r2SCAN+U predicts that CaMnF4 [I4/mcm] has a magnetic moment of 0.0 μ_B/atom.

r2SCAN gives BaMnP2 [Amm2] a magnetic moment of 0.0 μ_B/atom.

r2SCAN gives KNa4CuO3 [P4mm] a magnetic moment of 0.0 μ_B/atom.

r2SCAN gives CsTaVO5 [C2/m] a magnetic moment of 0.0 μ_B/atom.

HSEsol gives CuAlTe2 [Pmc21] a magnetic moment of 0.0 μ_B/atom.

r2SCAN predicts that Mn2NiH6 [Immm] has a magnetic moment of 0.7 μ_B/atom.

r2SCAN+rVV10 predicts that KNa2BP2 [I4/mmm] has a magnetic moment of 0.0 μ_B/atom.

r2SCAN0 gives Ba2MgF6 [I4/m] a magnetic moment of 0.0 μ_B/atom.

PBE predicts that B2 IrAl [Pm-3m] has a magnetic moment of 0.0 μ_B/atom.

r2SCAN gives Ti3Cd [Pm-3m] a magnetic moment of 1.0 μ_B/atom.

r2SCAN predicts that TlAgV2O6 [C2/c] has a magnetic moment of 0.0 μ_B/atom.

HSE06 gives PbSb2O6-type calcium metaantimonate a magnetic moment of 0.0 μ_B/atom.

r2SCAN predicts that Li2Hf2As3 [R-3m] has a magnetic moment of 0.0 μ_B/atom.

r2SCAN predicts that NaMoOF2 [Imma] has a magnetic moment of 0.0 μ_B/atom.

r2SCAN+rVV10 predicts that RuTcBr6 [P-31m] has a magnetic moment of 0.0 μ_B/atom.

r2SCAN+U+rVV10 gives Cr(OH)F2·H2O [Cmc21] a magnetic moment of 0.0 μ_B/atom.

r2SCAN predicts that Zr5TiAl2 [I4/mmm] has a magnetic moment of 0.0 μ_B/atom.

r2SCAN gives AgRuO3 [Fd-3m] a magnetic moment of 0.0 μ_B/atom.

r2SCAN+rVV10 predicts that K3Au3SbAs [R3m] has a magnetic moment of 0.0 μ_B/atom.

r2SCAN gives Mn2NiSi6 [Pmmm] a magnetic moment of 0.0 μ_B/atom.

HSE06 predicts that samarium orthoferrite (SmFeO3) [R3c] (remark: 4f moments left out) has a magnetic moment of 0.0 μ_B/atom. In experiments on SmFeO3 (orthoferrite, Pnma), the saturation moment per atom is 0.0082 μB (in a saturating field, weak ferromagnetic moment of canted antiferromagnet).

HSE06 gives LiMgAlF6 [P312] a magnetic moment of 0.0 μ_B/atom.

PBE predicts that V6BeAl [Pm-3] has a magnetic moment of 0.0 μ_B/atom.

r2SCAN+U+rVV10 predicts that CsFeO2 [Cc] has a magnetic moment of 0.0 μ_B/atom.

r2SCAN+U predicts that FeInCrF6 [I-4m2] has a magnetic moment of 0.8 μ_B/atom.

r2SCAN0 gives high-pressure clinoenstatite (magnesium metasilicate) a magnetic moment of 0.0 μ_B/atom.

PBE gives Gd5P3Se3 [Pmmm] a magnetic moment of 0.0 μ_B/atom.

r2SCAN gives VPt [P4/mmm] a magnetic moment of 0.0 μ_B/atom.

r2SCAN gives Li2TcO3 [C2/m] a magnetic moment of 0.0 μ_B/atom.

r2SCAN+rVV10 gives KFeO(TeO3) [P3] a magnetic moment of 0.0 μ_B/atom.

r2SCAN predicts that ScRhPdSb [F-43m] has a magnetic moment of 0.0 μ_B/atom.

r2SCAN gives Ag5Fe3Al2Se10 [Pm] a magnetic moment of 0.0 μ_B/atom.